Calculated properties

When LiZnB2 (space group P-6m2) (at 6 GPa) is calculated with DFT (PBE), the density of states within about 0.2 eV of the Fermi level is 0.142 states/eV per atom.
When ordered Ta0.5Nb0.5N (space group #123) is calculated with DFT (PBEsol) (remark: doubtful), the density of states within about 0.2 eV of the Fermi level is 0.440 states/eV per atom and the mean Fermi velocity is 8.241 10⁵ m/s.
When SnMoS4 (space group #8) (+0.8% uniaxial strain along [010]) is calculated with PBE+D3(BJ), the density of states within about 0.2 eV of the Fermi level is 0.321 states/eV per atom, the energy relative to the unstrained cell is 0.390 meV/atom and the uniaxial stress, positive in tension is 0.973 GPa.
We ran optB88-vdW on TiMoSSe3 (space group #156) (on the lattice of WMoSSe3) (remark: doubtful) and found that its density of states within about 0.2 eV of the Fermi level is 0.285 states/eV per atom.